Hf2OSe3 (space group #164) was studied in HSE06, where its calculated minimum direct band gap equals 2.15 eV.

Within r2SCAN, LuFeGa (space group #40) is found to have a volume per atom of 17 Å3/atom.

Within r2SCAN, HfNiOsB (space group #51) is found to have a volume per atom of 12 Å3/atom.

Within RPBE against the same mixture, Zr4IrSi4 (space group #12) (compare: mixture) is found to have a RPBE formation energy with respect to the mixture of competing phases of 2 meV atom⁻¹.

LiAlF4 (space group P21/c) was studied in r2SCAN, where its modulus of rigidity (G) equals 52.7 GPa and its Young's modulus of elasticity equals 128 GPa.

Within r²SCAN+U, ZnCoSi2O6 (space group #146) is found to have a formation energy from the elements of -2.4 eV per atom.

Ni2TaAl (space group #225) was studied in PBE, where its modulus of rigidity (G) equals 57 GPa and its Young's modulus of elasticity equals 156 GPa.

Within r2SCAN, MgRuRhBi (space group F-43m) is found to have a magnetic moment per atom of 0.0 μB per atom.

In the lab, LiBO2 (monoclinic, P21/c) shows a formation enthalpy of -1019.2 kJ/mol, or -2.6408 eV/atom (298 K). Within r2SCAN, lithium metaborate (space group #36) is found to have a formation energy from the elements of -2.5 eV per atom.

L21 Co2ZrGa was studied in r2SCAN, where its magnetic moment per atom equals 0.0 μB per atom.

Within HSE06, thallous carbonate (space group #155) is found to have a calculated electronic band gap of 3.5 eV.

Eu3Y4Rh4Te5 (space group R-3m) was studied in PBE, where its formation energy from the elements equals -1.2 eV per atom.

Within DD-r²SCANH with spin-orbit coupling, CdSnSeBr2 (space group Cmcm) is found to have a calculated electronic band gap of 3.3 eV.

RbInSe2 (space group I4/mcm) was studied in r2SCAN, where its r2SCAN high-frequency relative permittivity equals 5.15.

Within r2SCAN, Zr5S9F2 (space group #12) is found to have a volume per atom of 25 Å3/atom.

Within r²SCAN+U, Na2CrO3 (space group Cmcm) is found to have a formation energy from the elements of -1.9 eV per atom.